Calculated properties

CrI2 (chromium(II) iodide) (P2_1), under biaxial strain of +4.5% in the (010) plane by hybrid DFT (HSE06) → calculated band gap 2.40 eV
InGa2N2Sb (Imm2), under biaxial strain of +2% in the (001) plane by DFT (PBEsol) → lattice constant a 3.249 Å, lattice constant b 12.42 Å, lattice constant c 5.178 Å, density 6.424 g/cm³, mean distance to the nearest neighbour 2.170 Å, shortest distance from Ga to its first shell of neighbours 1.917 Å
RuNbO4 (Cmmm) by DFT (PBE) (remark: without LO-TO splitting) → highest zone-center phonon 662 cm⁻¹
PbGe2C (P-6m2) by DFT (r2SCAN) → density of states within about 0.2 eV of the Fermi level 0.094 states/eV per atom